Computed values

Calculations on GaAlO3 [Cm] with LDA yield an electron effective mass m* of 0.31 mₑ.
Calculations on scandium tantalate [P2$_{1}$, monoclinic] with GGA-PBEsol yield an electron effective mass m* of 1.94 mₑ.
With LDA, we obtain for Ga5P2As3 [I-4m2] (-2.4% biaxial strain in the (001) plane, other dimensions held) an electron effective mass m* of 0.33 mₑ.
With GLLB-SC, we obtain for ZnCdPb$_{6}$Se$_{8}$ [P2/m, monoclinic] an electron effective mass m* of 0.17 mₑ.
Calculations on NbPb$_{2}$LaO$_{6}$ [Amm2, orthorhombic] with GGA-PBE yield an electron effective mass m* of 0.59 mₑ.
With LDA, we obtain for delafossite LuAgO2 [R-3m] an electron effective mass m* of 0.53 mₑ.
Calculations on Au$_{3}$AgO$_{2}$ [R-3m, rhombohedral] (-1.5% equibiaxial strain in (0001)) with TPSS yield an electron effective mass m* of 0.83 mₑ.
With GGA-PBEsol, we obtain for Zr$_{3}$La$_{4}$O$_{12}$ [R-3, rhombohedral] (+0.5% equibiaxial strain in (0001)) an electron effective mass m* of 1.75 mₑ.
Calculations on alpha-GaPO4 [P3121] with GGA-PBE yield an electron effective mass m* of 0.52 mₑ.
With GGA-PBEsol, we obtain for LiGeTaO5 [C2/c] (+2.4% uniaxial strain along [010], other dimensions held) (remark: doubtful) an electron effective mass m* of 1.05 mₑ.
Calculations on CdHfSi2O7 [C2] with r²SCAN yield an electron effective mass m* of 0.49 mₑ.
With GLLB-SC, we obtain for GaIn$_{3}$P$_{4}$ [P-43m, cubic] (-3% equibiaxial strain in (001), other strain components zero) (remark: doubtful) an electron effective mass m* of 0.22 mₑ.